DFT results

1. Mg2ScPd9 in No. 166: PBEsol mass density 8.769 g/cm³, avg. NN distance r_NN 2.677 Å, lattice parameter a 5.141 Å, cell parameter along the c axis 26.09 Å, d_avg (Pd site to first-shell neighbours) 2.620 Å
2. LuFeNS in P4/mmm: rSCAN (remark: not the ground state) maximum local spin moment 3.477 μ_B
3. PAuF6 in No. 225: PBEsol formation energy per atom -1.92 eV/atom
4. Ge6SSe4Te in No. 8, at 4.5 GPa: HSE06 calculated bandgap 0.30 eV
5. Mo4S6TeSe in Pm: vdW-DF2 (remark: doubtful: it includes the strain energy of another functional's geometry) formation energy per atom -0.68 eV/atom
6. Ru11Si5 in No. 221: HSE06 volume per atom 13.0 Å³ per atom
7. Sr2ScNbO6 in I4/m: vdW-DF2 volume per atom 14.0 Å³ per atom
8. TiF3Cl in No. 221: r²SCAN (remark: doubtful: the run may have ended in a false, metastable or unconverged electronic or spin state) magnetic moment 0.10 μB/atom
9. C8H14O4 in No. 1, at 0.5 GPa: MN12-SX calculated direct band gap 7.008 eV
10. Fe4Ir2GaGe in P-4m2: MVS density of states N(E) averaged over approximately E_F ± 0.2 eV 0.622 states/eV per atom, DOS spin polarization near E_F -44.22 %, maximum local spin moment 3.058 μ_B
11. ordered Mg0.5Cd0.5Se in No. 187: PBEsol volume per atom 25.8 Å³ per atom
12. MgIrLi2 in I4/mmm: HSE06 (remark: doubtful) density of states N(E) averaged over approximately E_F ± 0.2 eV 0.305 states/eV per atom, mean Fermi velocity ⟨v_F⟩ 8.034 10⁵ m/s